According to r2SCAN molecular dynamics, the recoil ejection of Ga from the surface of GaN(0001) with three F for every four top Ga atoms (0 K, 1.05 nm² cell, one trajectory: Ga kicked outward along the normal with 15.05 eV, 3 Ga-N and 2 Ga-F bonds to the surface, 1.78 Å below the topmost atom) has a kinetic energy of the Ga along the normal (at 71.83 fs) of 6.16 eV, a kinetic energy of the Ga along the normal (at 82.99 fs) of 5.32 eV, a kinetic energy of the Ga along the normal (at 97.5 fs) of 4.38 eV, a kinetic energy of the Ga along the normal (at 113.29 fs) of 3.79 eV and a kinetic energy of the Ga along the normal (at 126.86 fs) of 3.58 eV. According to PBEsol on HSE06 geometries, Ga_Al-C_Al in corundum (Al2O3) (charge +2, spin 1/2, about C1 symmetry, nucleus: Al with 6 O at 1.83 to 1.97 Å, 1.86 Å from the atom with the most spin) (remark: the isotropic part lacks core polarization) has an isotropic ²⁷Al hyperfine coupling a of -19.9 MHz and an axial ²⁷Al hyperfine coupling b (A∥ = a + 2b) of 0.80 MHz.